Calculations on the CH₃OH* → CH₃O* + H* step on the (0001) facet of Ru precovered with 1.3 hfac per nm² (1.59 nm² cell, hfac: hexafluoroacetylacetonate) with harmonic transition-state theory on r²SCAN+rVV10//rev-vdW-DF2 (remark: the same calculation in rev-vdW-DF2 missed its lab check on clean surfaces' barriers; the barrier may be too high, as the path starts above the reactants' lowest state; any barrier to entering the layer is left out) yield a log₁₀ of the reaction probability per gas-surface collision at 300 °C, without blocking by the layer of -1.3.

Calculations on the reaction Ir(cod)(Cp)* → Ir(Cp)* + cod* on Ir(211) precovered with 7.7 O per nm² (1.82 nm² cell, cod: 1,5-cyclooctadiene) with harmonic transition-state theory on rev-vdW-DF2 (remark: this method missed its lab check on clean surfaces' barriers; any barrier to entering the layer is left out; may be too fast, as any rise to the separated fragments isn't counted) yield a log₁₀ of the reaction probability per gas-surface collision at 300 °C, without blocking by the layer of -2.9.

Calculations on *RhH(CO)₄ → *Rh(CO)₄ + *H on NH*-precovered Rh(111), 6.0 NH* nm⁻² (1.01 nm² cell) with harmonic transition-state theory on RPBE//rev-vdW-DF2 (remark: the layer rearranges into a higher form than its reference, and a lower one may exist; may be too fast, as any rise to the separated fragments isn't counted) yield a log₁₀ of the reaction probability per gas-surface collision at 300 °C, without blocking by the layer of 0.0.

With harmonic transition-state theory on rev-vdW-DF2, we obtain for *CH₃CH(CH₃)OH → *CH₃CH(CH₃)O + *H on (CH₃)₃CN*-precovered Mo(110), 2.9 (CH₃)₃CN* nm⁻² (1.75 nm² cell) (remark: this method missed its lab check on clean surfaces' barriers; any barrier to entering the layer is left out; may be too fast, as any rise to the separated fragments isn't counted) a log₁₀ of the reaction probability per gas-surface collision at 300 °C, without blocking by the layer of -1.5.

Calculations on the TiSi₂(111) surface reaction SiCl₄* → SiCl₃* + Cl* (C54 structure, Si-terminated slab, 13.2 at./nm² of preadsorbed F) (1.36 nm² cell) with harmonic transition-state theory on optB88-vdW//rev-vdW-DF2 (remark: the same calculation in rev-vdW-DF2 missed its lab check on clean surfaces' barriers; the layer has a lower arrangement that the search missed; the barrier may be too high, as the path starts above the reactants' lowest state; the surface itself rearranges; counts from the reactant's rearranged layer; the top may be too high, as its layer is in a higher form than the reactant's; the search may have missed a lower arrangement of the layer; may include a further rebuilding of the surface; the layer is metastable; may be too fast, as any rise to the separated fragments isn't counted) yield a log₁₀ of the reaction probability per gas-surface collision at 300 °C, without blocking by the layer of -24.7.